SevenNet-l3i5 (machine-learned potential) gives a neutral Si monovacancy (site 2 of 5) in Si<sub>7</sub>C in #38 (supercell of 32 atoms, under silicon-rich conditions) a defect formation enthalpy ΔH<sub>f</sub> of 1.11 eV. DFT (PBE) gives neutral Se on the Pb site (next to 4 Se and 2 Te) in Pb<sub>2</sub>Sn<sub>4</sub>Se<sub>3</sub>Te<sub>3</sub> in #10 (24-atom supercell, elemental reference states) a defect formation enthalpy ΔH<sub>f</sub> of 1.97 eV. DFT (PBEsol) predicts that a neutral As monovacancy in InGaPAs in #25 (32-atom supercell, elemental reference states) has a defect formation enthalpy ΔH<sub>f</sub> of 2.48 eV. PET-MAD-S 1.6 (machine-learned potential) gives a neutral C monovacancy (next to 2 Hf and 3 Ta) in TaHfC<sub>2</sub> in #187 (32-atom supercell, elemental reference states) a defect formation enthalpy ΔH<sub>f</sub> of 2.69 eV. DFT-LDA gives a neutral O monovacancy (next to 2 Ti) in HfTiO<sub>4</sub> in #26 (24-atom supercell, elemental reference states) (remark: doubtful: it includes the strain energy of another functional's geometry) a defect formation enthalpy ΔH<sub>f</sub> of 6.35 eV. PET-OMAD-S (machine-learned potential) predicts that a neutral C monovacancy in 211 MAX phase V<sub>2</sub>AlC (32-atom supercell, elemental reference states) has a defect formation enthalpy ΔH<sub>f</sub> of 2.87 eV. rev-vdW-DF2 predicts that a neutral Te monovacancy (next to 3 W) in TaWTe<sub>4</sub> in #187 (24-atom supercell, elemental reference states) has a defect formation enthalpy ΔH<sub>f</sub> of 3.19 eV. SevenNet-0+D3(BJ) (machine-learned potential) predicts that a neutral O monovacancy (site 3 of 6) in Mg<sub>3</sub>GaAlO<sub>6</sub> in #160 (44-atom supercell, elemental reference states) has a defect formation enthalpy ΔH<sub>f</sub> of 6.14 eV. DFT-LDA gives a neutral Ru monovacancy in RuIrCo in #156 (27-atom supercell, elemental reference states) a defect formation enthalpy ΔH<sub>f</sub> of 2.19 eV. DFT (PBE) gives a neutral Sb monovacancy in In<sub>3</sub>As<sub>2</sub>Sb in #156 (24-atom supercell, elemental reference states) (remark: doubtful: it includes the strain energy of another functional's geometry) a defect formation enthalpy ΔH<sub>f</sub> of 1.37 eV. DFT (PBEsol) predicts that neutral Mg on the Ti site in Mg<sub>2</sub>TiSiO<sub>6</sub> in #146 (40-atom supercell, elemental reference states) has a defect formation enthalpy ΔH<sub>f</sub> of 6.47 eV. vdW-DF2 predicts that a neutral F interstitial defect in alpha-Sn (32-atom supercell, elemental reference states) (remark: doubtful) has a defect formation enthalpy ΔH<sub>f</sub> of -2.84 eV. DFT-LDA gives a neutral Zn vacancy in MgZnO2 in P-4m2 (32-atom cell, from the pure elements) a defect formation enthalpy ΔH<sub>f</sub> of 6.53 eV. DFT (PBE) predicts that a neutral H monovacancy in diaspore-type ScHO<sub>2</sub> (32-atom supercell, elemental reference states) has a defect formation enthalpy ΔH<sub>f</sub> of 3.01 eV. DFT (PBEsol) gives a neutral Ti monovacancy (site 1 of 3) in Ti<sub>3</sub>CN<sub>2</sub> in #164 (48-atom supercell, elemental reference states) a defect formation enthalpy ΔH<sub>f</sub> of 4.09 eV. DFT (PBEsol) predicts that a neutral Mo monovacancy in A15 Mo<sub>3</sub>Os in #223 (supercell of 32 atoms, under osmium-rich conditions) has a defect formation enthalpy ΔH<sub>f</sub> of 2.63 eV. DFT (r2SCAN) gives a neutral In monovacancy in ScInN<sub>2</sub> in #156 (-2% biaxial (0001) strain, 36-atom supercell, elemental reference states) (remark: doubtful: it includes the strain energy of another functional's geometry) a defect formation enthalpy ΔH<sub>f</sub> of 6.67 eV. DFT (PBEsol) predicts that neutral In on the Hf site in Hf<sub>3</sub>InN<sub>4</sub> in #221 (64-atom supercell, elemental reference states) (remark: doubtful) has a defect formation enthalpy ΔH<sub>f</sub> of 4.46 eV. PET-OMAD-S (machine-learned potential) gives a neutral Ge monovacancy in SrGe<sub>2</sub> in #164 (supercell of 27 atoms, under germanium-rich conditions) a defect formation enthalpy ΔH<sub>f</sub> of 0.99 eV. DFT (PBE) gives a neutral Se monovacancy in Mg<sub>4</sub>SeTe<sub>3</sub> in #8 (32-atom supercell, elemental reference states) a defect formation enthalpy ΔH<sub>f</sub> of 4.11 eV. PET-OMat-S+D3(BJ) (machine-learned potential) predicts that a neutral Ca monovacancy in scheelite-type CaSeO<sub>4</sub> (24-atom supercell, elemental reference states) has a defect formation enthalpy ΔH<sub>f</sub> of 11.19 eV. DFT (PBEsol) predicts that a neutral Tl monovacancy in Pt<sub>5</sub>TlSi in #123 ((001) biaxial strain ε = +2.25% (indexed on the ordered crystal's axes), 28 atoms per cell, elemental reference states) has a defect formation enthalpy ΔH<sub>f</sub> of 2.52 eV. DFT-LDA predicts that a neutral P vacancy in AlPO4 in I-4 (under -1.5% of biaxial strain in the (001) plane, 48-atom cell, from the pure elements) (remark: doubtful: it includes the strain energy of another functional's geometry) has a defect formation enthalpy ΔH<sub>f</sub> of 17.09 eV. DFT (PBE) predicts that the neutral Na self-interstitial in CsNaH<sub>2</sub>O<sub>2</sub> in #6 (48-atom supercell, elemental reference states) has a defect formation enthalpy ΔH<sub>f</sub> of 0.47 eV.